Simulation summary

| Crystal | System | Theory | Remark | Result |
|---|---|---|---|---|
| gas-phase abstraction Rh(EtCp)(CO)2 + H → Rh(cyclo[C(CHCH3)CHCHCHCH])(CO)2 + H2 | - | ωB97M-V//ωB97X-D3(BJ) | this method missed its lab check on activation energies | ΔH‡(298 K) relative to separated reactants on the doublet surface 22.4 kJ mol⁻¹ |
| the gas-phase oxygen transfer WCp2 + N2O → WOCp2 + N2 | - | PBE0-D3(BJ)//ωB97X-D3(BJ) | the same calculation in ωB97M-V missed its lab check on activation energies; strong spin-orbit coupling is left out; a far lower saddle may exist | enthalpy of activation at 298 K (triplet pathway, from separated reactants) 58.8 kJ mol⁻¹ |
| the gas-phase reaction HfCpCl3 + Si(OH)(OSiH3)3 → Hf(OH)Cl3 + Si(OSiH3)3(cyclo[CHCHCHCHCH]) | second reactant: a molecular model of a lone silanol; surface modeled: silica | PBE0-D3(BJ)//ωB97X-D3(BJ) | not checked against measurements; the saddle lies below the separated products; another of the model's groups binds in the highest saddle, which may lie too low | 298 K activation enthalpy for the singlet channel measured from the separated-reactant asymptote 103.0 kJ mol⁻¹ |
| gas-phase abstraction Co(acac)2 + Cl → Co(CH3C(O)CHC(CH2)O)(acac) + HCl | acac: acetylacetonate | r2SCAN-D4//ωB97X-D3(BJ) | the same calculation in ωB97M-V missed its lab check on activation energies | activation enthalpy at 298 K (from separated reactants, quintet path) -57.7 kJ/mol |
| gas-phase protonolysis of the Rh–Cp bond in CpRh(C2H4)2 by HBr, giving Rh(C2H4)2Br + CpH | - | r2SCAN-D4//ωB97X-D3(BJ) | the same calculation in ωB97M-V missed its lab check on activation energies; the saddle lies below the separated products | 298 K activation enthalpy for the singlet channel measured from the separated-reactant asymptote 58.8 kJ mol⁻¹ |
| protonolysis reaction Ga(CH3)(NH2)2(g) + NH3(g) → Ga(NH2)3(g) + CH4(g) | - | PW6B95-D3(BJ)//ωB97X-D3(BJ) | the same calculation in ωB97M-V missed its lab check on activation energies | 298 K activation enthalpy for the singlet channel measured from the separated-reactant asymptote 109.4 kJ mol⁻¹ |
| the gas-phase protolysis Si(CH3)4 + N2H4 → Si(CH3)3(NHNH2) + CH4 | - | CCSD(T)//ωB97X-D3(BJ) | the same calculation in ωB97M-V missed its lab check on activation energies | 298 K activation enthalpy for the singlet channel measured from the separated-reactant asymptote 210.5 kJ mol⁻¹ |
| gas-phase AlH(CH3)2 + CH3CH(CH3)OH ⟶ AlH(CH3CH(CH3)O)(CH3) + CH4 | - | r2SCAN-D4//ωB97X-D3(BJ) | the same calculation in ωB97M-V missed its lab check on activation energies | 298 K activation enthalpy for the singlet channel measured from the separated-reactant asymptote -43.4 kJ mol⁻¹ |
| the gas-phase ligand exchange SiHCl3 + In(CH3)3 → SiCl3CH3 + InH(CH3)2 | - | PBE0-D3(BJ)//ωB97X-D3(BJ) | not checked against measurements | 298 K activation enthalpy for the singlet channel measured from the separated-reactant asymptote 78.8 kJ mol⁻¹ |
| protonolysis reaction SiCl(CH3)3(g) + CH3CH2OH(g) → SiCl(CH3)2(OCH2CH3)(g) + CH4(g) | - | PW6B95-D3(BJ)//ωB97X-D3(BJ) | the same calculation in ωB97M-V missed its lab check on activation energies | 298 K activation enthalpy for the singlet channel measured from the separated-reactant asymptote 153.8 kJ mol⁻¹ |
| the gas-phase abstraction Ti(CH3)Cl3 + CH3 → Ti(CH2)Cl3 + CH4 | - | r2SCAN-D4//ωB97X-D3(BJ) | the same calculation in ωB97M-V missed its lab check on activation energies | ΔH‡(298 K) relative to separated reactants on the doublet surface 16.3 kJ mol⁻¹ |
| protonolysis reaction WBr5(g) + H2O2(g) → W(OOH)Br4(g) + HBr(g) | - | PW6B95-D3(BJ)//ωB97X-D3(BJ) | the same calculation in ωB97M-V missed its lab check on activation energies; strong spin-orbit coupling is left out | ΔH‡(298 K) relative to separated reactants on the doublet surface 18.4 kJ mol⁻¹ |
| protonolysis reaction GeCl3OH(g) + H2O(g) → GeCl2(OH)2(g) + HCl(g) | - | PBE0-D3(BJ)//ωB97X-D3(BJ) | the same calculation in ωB97M-V missed its lab check on activation energies | 298 K activation enthalpy for the singlet channel measured from the separated-reactant asymptote 60.9 kJ mol⁻¹ |
| gas-phase elimination of N,N'-dimethylacetamidine from Ir(Me-amd)(CO)2 + HCl, forming IrCl(CO)2 | HMe-amd: N,N'-dimethylacetamidine, Me-amd: N,N'-dimethylacetamidinate | ωB97M-V//ωB97X-D3(BJ) | this method missed its lab check on activation energies; the saddle lies below the separated products | 298 K activation enthalpy for the singlet channel measured from the separated-reactant asymptote -2.7 kJ mol⁻¹ |
| gas-phase ligand-exchange reaction W(CH3)6 + Si2H6 → WH(CH3)5 + CH3SiH2SiH3 | - | PBE0-D3(BJ)//ωB97X-D3(BJ) | not checked against measurements | 298 K activation enthalpy for the singlet channel measured from the separated-reactant asymptote 46.9 kJ mol⁻¹ |
| the gas-phase oxidative addition Ir(Me-amd)(CO)2 + Si2H6 → Ir(Me-amd)(SiH3)2(CO)2 | Me-amd: N,N'-dimethylacetamidinate | r2SCAN-D4//ωB97X-D3(BJ) | the same calculation in ωB97M-V missed its lab check on activation energies | 298 K activation enthalpy for the singlet channel measured from the separated-reactant asymptote 34.3 kJ mol⁻¹ |
| protonolysis reaction WF6(g) + PH3(g) → W(PH2)F5(g) + HF(g) | - | PBE0-D3(BJ)//ωB97X-D3(BJ) | the same calculation in ωB97M-V missed its lab check on activation energies | 298 K activation enthalpy for the singlet channel measured from the separated-reactant asymptote 153.3 kJ mol⁻¹ |
| gas-phase ligand-exchange reaction BH2Br + SiH4 → BH3 + SiH3Br | - | r2SCAN-D4//ωB97X-D3(BJ) | not checked against measurements | 298 K activation enthalpy for the singlet channel measured from the separated-reactant asymptote 36.0 kJ mol⁻¹ |
| gas-phase ligand-exchange reaction SnCl4 + Ga(CH3)3 → Sn(CH3)Cl3 + Ga(CH3)2Cl | - | PBE0-D3(BJ)//ωB97X-D3(BJ) | not checked against measurements | 298 K activation enthalpy for the singlet channel measured from the separated-reactant asymptote 11.5 kJ mol⁻¹ |
| protonolysis reaction ReF6(g) + H2O2(g) → Re(OOH)F5(g) + HF(g) | - | CCSD(T)//ωB97X-D3(BJ) | the same calculation in ωB97M-V missed its lab check on activation energies; strong spin-orbit coupling is left out; its basis overbinds saddles with such heavy atoms, so the barrier is probably too low | ΔH‡(298 K) relative to separated reactants on the doublet surface 49.5 kJ mol⁻¹ |
| protonolysis reaction Hf(OH)Cl3(g) + H2O(g) → Hf(OH)2Cl2(g) + HCl(g) | - | CCSD(T)//ωB97X-D3(BJ) | the same calculation in ωB97M-V missed its lab check on activation energies; the saddle lies below the separated products; its basis overbinds saddles with such heavy atoms, so the barrier is probably too low | 298 K activation enthalpy for the singlet channel measured from the separated-reactant asymptote 16.1 kJ mol⁻¹ |
| the gas-phase reaction Zn(C2H5)2 → ZnH(C2H5) + C2H4 | - | optB88-vdW//PBE0-D3(BJ) | the same calculation in ωB97M-V missed its lab check on main-group barriers | Eyring activation enthalpy at 298 K (single step) 174.1 kJ mol⁻¹ |
| oxidative addition IrH(CO)3(g) + HI(g) → IrH2I(CO)3(g) | - | CCSD(T)//ωB97X-D3(BJ) | the same calculation in ωB97M-V missed its lab check on activation energies; its basis overbinds saddles with such heavy atoms, so the barrier is probably too low | 298 K activation enthalpy for the singlet channel measured from the separated-reactant asymptote -29.8 kJ mol⁻¹ |
| the gas-phase abstraction Ru(cymene)(tmm) + CH3 → Ru(cyclo[C(CH(CH2)(CH3))CHCHC(CH3)CHCH])(tmm) + CH4 | cymene: p-cymene, tmm: trimethylenemethane | ωB97M-V//ωB97X-D3(BJ) | this method missed its lab check on activation energies | ΔH‡(298 K) relative to separated reactants on the doublet surface 53.6 kJ mol⁻¹ |
| the gas-phase silylation MoH2Cp2 + Si2Cl6 → MoH(SiCl3)Cp2 + SiHCl3 | - | r2SCAN-D4//ωB97X-D3(BJ) | not checked against measurements; part of the path wasn't followed, so the barrier may be higher | 298 K activation enthalpy for the singlet channel measured from the separated-reactant asymptote 76.5 kJ mol⁻¹ |
| protonolysis reaction BI(CH3)2(g) + HI(g) → BI2CH3(g) + CH4(g) | - | CCSD(T)//ωB97X-D3(BJ) | the same calculation in ωB97M-V missed its lab check on activation energies; its basis overbinds saddles with such heavy atoms, so the barrier is probably too low | 298 K activation enthalpy for the singlet channel measured from the separated-reactant asymptote 89.3 kJ mol⁻¹ |
| protonolysis reaction Ta(CH3O)2(CH3)Cl2(g) + CH3OH(g) → Ta(CH3O)3Cl2(g) + CH4(g) | - | PBE0-D3(BJ)//ωB97X-D3(BJ) | the same calculation in ωB97M-V missed its lab check on activation energies | 298 K activation enthalpy for the singlet channel measured from the separated-reactant asymptote 0.8 kJ mol⁻¹ |
| gas-phase ligand-exchange reaction Ta(C2H5)(CH3)3Cl + Zn(C2H5)2 → Ta(C2H5)2(CH3)3 + Zn(C2H5)Cl | - | r2SCAN-D4//ωB97X-D3(BJ) | not checked against measurements; the saddle lies below the separated products | 298 K activation enthalpy for the singlet channel measured from the separated-reactant asymptote 24.5 kJ mol⁻¹ |
| gas-phase oxidative insertion of Rh(cod)(acac) into CH3OH to form RhH(CH3O)(cod)(acac) | acac: acetylacetonate, cod: 1,5-cyclooctadiene | PW6B95-D3(BJ)//ωB97X-D3(BJ) | the same calculation in ωB97M-V missed its lab check on activation energies | 298 K activation enthalpy for the singlet channel measured from the separated-reactant asymptote 166.0 kJ mol⁻¹ |
| the gas-phase protolysis SiH3N(CH3)2 + CH3SH → SiH3SCH3 + HN(CH3)2 | - | ωB97M-V//ωB97X-D3(BJ) | this method missed its lab check on activation energies; part of the path wasn't followed, so the barrier may be higher | 298 K activation enthalpy for the singlet channel measured from the separated-reactant asymptote 63.7 kJ mol⁻¹ |
| protonolysis reaction Rh(CH3O)2Cl(g) + CH3OH(g) → Rh(CH3O)3(g) + HCl(g) | - | PW6B95-D3(BJ)//ωB97X-D3(BJ) | the same calculation in ωB97M-V missed its lab check on activation energies; the saddle lies below the separated products | 298 K activation enthalpy for the singlet channel measured from the separated-reactant asymptote 49.2 kJ mol⁻¹ |
| the gas-phase ligand exchange Si(CH3)4 + GeH4 → SiH(CH3)3 + GeH3CH3 | - | ωB97M-V//ωB97X-D3(BJ) | not checked against measurements | 298 K activation enthalpy for the singlet channel measured from the separated-reactant asymptote 338.6 kJ mol⁻¹ |